At the optB88-vdW level, Y2Ge2Te5 in P3m1 (P3m1 order with 36% unlike pairs) shows an average DOS within approximately ±0.4 eV of the Fermi level of 0.213 states/eV per atom.